{"formula": "surface Co(CO)3(NO) splitting into Co(CO)3 and NO, all adsorbed, on Co/Si-terminated CoSi(100) precovered with 12.8 H per nm²", "case": "1.17 nm² cell", "xc": "rev-vdW-DF2", "remark": "this method missed its lab check on clean surfaces' barriers; the layer rearranges into a higher form than its reference, and a lower one may exist; only an estimate, as no saddle converged; further bonds break past the saddle", "energy of the activated complex relative to the reactant in the gas phase [eV]": 0.12}
{"formula": "step Rh(acac)3* → Rh(acac)2* + acac* on the (111) face of rhodium precovered by 1.3 acetylacetonate adsorbates per nm²", "case": "1.57 nm² cell, acac: acetylacetonate", "xc": "rev-vdW-DF2", "remark": "this method missed its lab check on clean surfaces' barriers; any barrier to entering the layer is left out; DFT didn't follow the whole path; further bonds break past the saddle", "energy of the activated complex relative to the reactant in the gas phase [eV]": 0.07}
{"formula": "Ir(acac)(CO)2* → Ir(acac)(CO)* + CO* on Ir(111) with 11.2 Al per nm² preadsorbed", "case": "1.61 nm² cell, acac: acetylacetonate", "xc": "optB88-vdW//rev-vdW-DF2", "remark": "the same calculation in rev-vdW-DF2 missed its lab check on clean surfaces' barriers; the surface itself rearranges; the search may have missed a lower arrangement of the layer; a lower path, on which other bonds change too, may exist; DFT didn't follow the whole path", "energy of the activated complex relative to the reactant in the gas phase [eV]": -3.43}
{"formula": "reaction Si3H8* → SiH3SiHSiH3* + H* on Si-terminated C54-TiSi2(111) precovered with 3.9 (Cp) per nm²", "case": "1.82 nm² cell", "xc": "rev-vdW-DF2", "remark": "this method missed its lab check on clean surfaces' barriers; the layer has a lower arrangement that the search missed; the surface itself rearranges; the layer rearranges into a higher form than its reference, and a lower one may exist; the barrier may be too low, as DFT didn't follow the whole path", "energy of the activated complex relative to the reactant in the gas phase [eV]": 1.63}
{"formula": "reaction MoH2Cp2* → MoH2(cyclo[CCHCHCHCH])(Cp)* + H* on Mo(110) precovered with 4.6 NH per nm²", "case": "1.75 nm² cell", "xc": "RPBE//rev-vdW-DF2", "remark": "the barrier may be too high, as the path starts above the reactants' lowest state", "energy of the activated complex relative to the reactant in the gas phase [eV]": -0.32}
{"formula": "breakup of surface-bound HCOOH into adsorbed HCO and OH fragments on the (0001) face of ruthenium already carrying 5.9 CH3 per square nanometer", "case": "1.02 nm² cell", "xc": "rev-vdW-DF2", "remark": "this method missed its lab check on clean surfaces' barriers; any barrier to entering the layer is left out", "energy of the activated complex relative to the reactant in the gas phase [eV]": -0.42}
{"formula": "reaction SiH3N(CH3)2* → N(CH3)2* + SiH3* on Si-terminated MnP-type RhSi(011) (axes b < a < c) precovered with 3.8 CH2CHCH2 per nm²", "case": "1.58 nm² cell", "xc": "r²SCAN+rVV10//rev-vdW-DF2", "remark": "the same calculation in rev-vdW-DF2 missed its lab check on clean surfaces' barriers; the layer has a lower arrangement that the search missed; the layer rearranges into a higher form than its reference, and a lower one may exist; any barrier to entering the layer is left out; only an estimate, as no saddle converged", "energy of the activated complex relative to the reactant in the gas phase [eV]": -0.72}
{"formula": "reaction Cu(hfac)(cod)* → Cu(CF3C(O)CC(CF3)O)(cod)* + H* on Al-terminated θ-CuAl2(001) precovered with 13.7 H per nm²", "case": "1.83 nm² cell, cod: 1,5-cyclooctadiene, hfac: hexafluoroacetylacetonate", "xc": "rev-vdW-DF2", "remark": "this method missed its lab check on clean surfaces' barriers; the surface itself rearranges; the layer rearranges into a higher form than its reference, and a lower one may exist; may include a further rebuilding of the surface", "energy of the activated complex relative to the reactant in the gas phase [eV]": -0.09}
{"formula": "dissociation of one N(CH3)2 ligand from adsorbed Al(N(CH3)2)3, giving Al(N(CH3)2)2* and N(CH3)2*, on Al/Sc-terminated Al3Sc(111) at an I precoverage of 5.4 nm⁻²", "case": "2.03 nm² cell", "xc": "r²SCAN+rVV10//rev-vdW-DF2", "remark": "the same calculation in rev-vdW-DF2 missed its lab check on clean surfaces' barriers; any barrier to entering the layer is left out", "energy of the activated complex relative to the reactant in the gas phase [eV]": 0.20}
{"formula": "the reaction SiH4* → SiH3* + H* on Si-terminated NbSi2(10-12) precovered with 16.3 F per nm²", "case": "1.53 nm² cell", "xc": "RPBE//rev-vdW-DF2", "remark": "the layer has a lower arrangement that the search missed; the surface itself rearranges; the layer rearranges into a higher form than its reference, and a lower one may exist; may include a further rebuilding of the surface", "energy of the activated complex relative to the reactant in the gas phase [eV]": 2.29}
{"formula": "dissociation of adsorbed WOF4 into adsorbed WOF3 and F on I-covered, Si-terminated tetragonal WSi2(112) (5.6 I nm⁻²)", "case": "1.24 nm² cell", "xc": "optB88-vdW//rev-vdW-DF2", "remark": "the same calculation in rev-vdW-DF2 missed its lab check on clean surfaces' barriers; the layer has a lower arrangement that the search missed; the surface itself rearranges; the layer rearranges into a higher form than its reference, and a lower one may exist; may include a further rebuilding of the surface", "energy of the activated complex relative to the reactant in the gas phase [eV]": 0.49}
{"formula": "reaction Si2Cl6* → SiCl2SiCl3* + Cl* on Si-terminated PtSi(011) (axes b < a < c) precovered with 3.8 CH2CHCH2 per nm²", "case": "1.58 nm² cell", "xc": "RPBE//rev-vdW-DF2", "remark": "the barrier may be too high, as the path starts above the reactants' lowest state; the barrier may be too low, as DFT didn't follow the whole path", "energy of the activated complex relative to the reactant in the gas phase [eV]": 1.61}
{"formula": "Si2H6* dissociation to SiH3SiH2* and H* on the Ni/Si-terminated NiSi(111) surface at a preadsorbed Cl coverage of 6.9 nm⁻²", "case": "1.16 nm² cell", "xc": "optB88-vdW//rev-vdW-DF2", "remark": "the same calculation in rev-vdW-DF2 missed its lab check on clean surfaces' barriers; the surface itself rearranges; any barrier to entering the layer is left out", "energy of the activated complex relative to the reactant in the gas phase [eV]": -0.02}
{"formula": "reaction Ni(CH2CHCH2)(Cp)* → Ni(Cp)* + CH2CHCH2* on Ni-terminated δ-Ni2Si(100) (axes b < a < c) precovered with 7.6 H per nm²", "case": "1.05 nm² cell", "xc": "optB88-vdW//rev-vdW-DF2", "remark": "the same calculation in rev-vdW-DF2 missed its lab check on clean surfaces' barriers; the layer rearranges into a higher form than its reference, and a lower one may exist; close to its periodic image, so may depend on the cell's size; a lower path may have been missed; only an estimate, as no saddle converged", "energy of the activated complex relative to the reactant in the gas phase [eV]": -1.44}
{"formula": "the reaction Si2Cl6* → SiCl2SiCl3* + Cl* on Si-terminated tetragonal MoSi2(112) precovered with 8.1 CO per nm²", "case": "1.24 nm² cell", "xc": "rev-vdW-DF2", "remark": "this method missed its lab check on clean surfaces' barriers; the layer has a lower arrangement that the search missed; the surface itself rearranges; the layer rearranges into a lower form than its reference; may include a further rebuilding of the surface; only an estimate, as no saddle converged", "energy of the activated complex relative to the reactant in the gas phase [eV]": 1.09}
{"formula": "reaction AlH3(N(CH3)3)* → AlH3* + N(CH3)3* on Al-terminated RuAl(100) precovered with 13.0 F per nm²", "case": "1.07 nm² cell", "xc": "RPBE//rev-vdW-DF2", "remark": "the surface itself rearranges; the layer rearranges into a higher form than its reference, and a lower one may exist; only an estimate, as no saddle converged", "energy of the activated complex relative to the reactant in the gas phase [eV]": 0.58, "ΔEa,app (covered − clean), with gas-phase reference states [eV]": 1.25}
{"formula": "reaction Pt(CH3)3(Cp)* → Pt(CH3)3* + (Cp)* on Pt(111)", "xc": "RPBE//rev-vdW-DF2", "remark": "only an estimate, as no saddle converged", "energy of the activated complex relative to the reactant in the gas phase [eV]": 1.17}
{"formula": "decomposition of Co(CO)4* to Co(CO)3* + CO* on C2H5-covered Al/Co-terminated CoAl(110) at 3.3 C2H5/nm²", "case": "0.91 nm² cell", "xc": "RPBE//rev-vdW-DF2", "remark": "the barrier may be too high, as the path starts above the reactants' lowest state", "energy of the activated complex relative to the reactant in the gas phase [eV]": -1.20}
{"formula": "reaction CoCp(CO)2* → CoCp(CO)* + CO* on Si-terminated CoSi2(111) precovered with 3.4 (Cp) per nm²", "case": "1.49 nm² cell", "xc": "RPBE//rev-vdW-DF2", "remark": "the barrier may be far too high, as the path may not begin at the reactant's lowest pose; the layer rearranges into a higher form than its reference, and a lower one may exist; the search may have missed a lower arrangement of the layer", "energy of the activated complex relative to the reactant in the gas phase [eV]": 3.01}
{"formula": "reaction NiCp(NO)* → Ni(cyclo[CCHCHCHCH])(NO)* + H* on Al/Ni-terminated NiAl(110) precovered with 4.3 C2H5 per nm²", "case": "0.94 nm² cell", "xc": "r²SCAN+rVV10//rev-vdW-DF2", "remark": "the same calculation in rev-vdW-DF2 missed its lab check on clean surfaces' barriers; the barrier may be too high, as the path starts above the reactants' lowest state; the layer rearranges into a higher form than its reference, and a lower one may exist", "energy of the activated complex relative to the reactant in the gas phase [eV]": -0.64, "ΔEa,app (covered − clean), with gas-phase reference states [eV]": 0.34}
{"formula": "decomposition of adsorbed Ti(CH3)Cl3 to adsorbed TiCl3 and adsorbed CH3 on Si/Ti-terminated Ti5Si3(0001)", "xc": "r²SCAN+rVV10//rev-vdW-DF2", "remark": "the same calculation in rev-vdW-DF2 missed its lab check; a stray imaginary mode, so a lower structure may lie near; run without spin, with rev-vdW-DF2's change with spin added; the program warned about an electronic state; it probably has a faster way to split", "energy of the activated complex relative to the reactant in the gas phase [eV]": -2.74}